We ran harmonic transition-state theory on RPBE//rev-vdW-DF2 on the elementary step SiCl₃OCH₃* + * → SiCl₂OCH₃* + Cl* on NbSi₂(10-12) with Si termination (remark: DFT didn't follow the whole path; the reactant is unbound in this method, so this means little) and found that its log10(kf/s⁻¹) at 200 °C is 1.8, its log10(kf/s⁻¹) at 300 °C is 3.4 and its log10(kf/s⁻¹) at 400 °C is 4.6.

We ran HSE06 (relaxed in HSE06) on a water interstitial (H2O or 2 OH) in amorphous In-Ga-Zn oxide of atomic ratio In:Ga:Zn = 5:1:6 (at a site beside a void where it rests at charge 0 as two hydroxyls, with O bonded to Zn at 2.09 Å, In at 2.27 Å, In at 2.30 Å, and O bonded to Zn at 1.96 Å, Zn at 2.05 Å, Zn at 2.23 Å, Fermi level at the conduction band minimum, against water vapour) (remark: a learned potential made the glass; not checked against measurements, and a related check on crystals missed; without dispersion; one site in one model; includes a lasting rearrangement of the glass) and found that its E^f (q = 0) is -0.45 eV.

We ran ωB97M-V//ωB97X-D3(BJ) on the gas-phase dissociative ionization e⁻ + SbI2 → SbI + I⁺ + 2 e⁻ (remark: not checked against measurements) and found that its thermochemical onset at 0 K is 12.26 eV.

We ran r2SCAN meta-GGA on an O vacancy in amorphous In-Ga-Zn oxide (In:Ga:Zn = 2:1:1) (171-atom sample no. 6) (remark: a learned potential made the glass; not checked against measurements) and found that its average site energy over all O sites, referenced to the lowest-energy configuration found, q = +2, local relaxation only is 1.30 eV and its site-to-site standard deviation of the energy across all O sites, charge state +2, local relaxation only is 0.71 eV.